First-principles data

HSE06 ΔSCF on r2SCAN+rVV10 geometries predicts that a surface Zr atom (bonded to 6 O, and to Cl of the adsorbate; 1.3 Å below the adsorbate-free surface's top heavy atom) beside intact adsorbed AlMe2Cl on bare monoclinic-phase ZrO₂ (-111) substrate (surface coverage 0.75 nm⁻²) (remark: its lab check passed, but had no case like this; less sure for a transition metal in a compound) has a binding energy offset of the zirconium 3d5/2 photoemission peak from the substrate's own peak of 0.10 eV.